Computed values

We ran ωB97M-V//ωB97X-D3(BJ) on the gas-phase dissociative electron attachment e⁻ + WO2Br → WO2⁻ + Br (remark: not checked against measurements; includes a large, rough spin-orbit shift) and found that its thermodynamic threshold (T = 0 K) is 1.94 eV. When an O atom (bonded to 1 In, 1 Ga and 2 Zn; 3.19 Å from the defect) at an O vacancy (charge +2; the missing O was bonded to 1 In, 1 Ga and 1 Zn; nearest metals In at 2.5 Å, Zn at 2.7 Å, Ga at 2.8 Å, Zn at 3.0 Å and In at 3.1 Å) in low-density a-InGaZnO₄ (ρ = 5.24 g/cm³) is calculated with HSE06 on r²SCAN geometries (remark: such values missed their lab check; a learned potential made the glass; the sign means little, as η is near 1), the ¹⁷O NMR quadrupolar coupling parameter C_Q is 1.71 MHz. We ran LAK on r²SCAN geometries on an O atom (bonded to 2 In and 1 Ga; 2.84 Å from the defect) at interstitial H (charge -1; as a hydroxyl; nearest metals Ga at 2.4 Å, Ga at 2.5 Å, Ga at 2.5 Å, Ga at 2.7 Å and In at 3.3 Å) in amorphous In-Ga-Zn oxide (In:Ga:Zn = 1:3:2) (remark: such values missed their lab check; a learned potential made the glass; it may ionize in a larger cell; metals trap two of the electrons, and in HSE06 such forms are almost never as stable as charge +1) and found that its ¹⁷O NMR quadrupolar coupling parameter C_Q is 3.65 MHz. When SiH₂OC(CH₃)(CHC(CH₃)(O)) adsorbed on the Si termination of PtSi(011) (unit cell with b < a < c) is calculated with rev-vdW-DF2 (remark: some starts fell apart, so it may be short-lived), the net adsorbate charge (Bader partitioning of the electron density) is -0.95 e, the ΔΦ (after minus before adsorption) at one adsorbate per 1.58 nm² is -0.19 eV and the highest harmonic vibrational frequency of the adsorbate is 3066 1/cm. We ran scalar-relativistic r²SCAN on the bromine–indium neutral-atom pair in isolation (lowest electronic state found, positive when In carries the partial positive charge) and found that its net electric dipole at a pair distance of 0.3 Å is 0.41 D, its net electric dipole at a pair distance of 0.35 Å is -1.64 D, its net electric dipole at a pair distance of 0.4 Å is 3.00 D, its net electric dipole at a pair distance of 0.45 Å is -2.78 D, its net electric dipole at a pair distance of 0.5 Å is -3.06 D and its net electric dipole at a pair distance of 0.6 Å is -0.65 D. When H in an interstitial position in tantalum heminitride (Ta₂N) [P3̄1m] (additional low-energy H_i geometry, neighbours Ta ×6 and N ×2, nearest pristine-lattice Ta site at 2.14 Å) is calculated with DFT (r2SCAN), the closest H-Ta contact is 2.16 angstrom and the closest H-N contact is 2.49 angstrom. We ran DFT (r2SCAN) on B in an interstitial position in cobalt monosilicide (CoSi) [P2₁3] (remark: not checked against measurements; may not be converged with the cell's size) and found that its relative formation energy of B (most stable site = 0) under extreme Co-rich conditions, at which a native defect forms at no energy cost is 2.72 eV, its relative formation energy of B (most stable site = 0) under extreme Si-rich conditions, at which a native defect forms at no energy cost is 1.04 eV and its formation energy above that of the most favorable B site, for chemical potentials at the middle of their allowed range is 1.88 eV. When the gas-phase dissociation Zr(OH) → Zr + OH is calculated with ωB97M-V//ωB97X-D3(BJ) (remark: not checked against measurements; an atom's spin-orbit lowering may be too small), the 0 K bond dissociation energy is 5.18 eV.